Simulation summary

Mn2Zn5Sb (I4mm) | PBEsol (remark: not the ground state) | magnetization M 0.01 μB/atom
Pt9Co2Mn (P4/mmm) | LDA (VWN) | magnetization M 0.81 μB/atom
NaCl-type NpSb | r2SCAN | magnetization M 1.98 μB/atom
AlCuRbF6 (P312) | PBEsol | magnetization M 0.11 μB/atom